| crystal | case | theory | Zn–S nearest-neighbour bond length for charge +1 [Å] | distance of the Zn atom from the lattice site, charge +1 [Å] | Zn–S nearest-neighbour bond length for charge -1 [Å] | distance of the Zn atom from the lattice site, charge -1 [Å] |
|---|---|---|---|---|---|---|
| stibnite antimony trisulfide | zinc replacing antimony, 4c Wyckoff site, 6 S neighbors, mean distance 2.84 Å | HSE06 | 2.33 | 0.76 | 2.27 | 1.02 |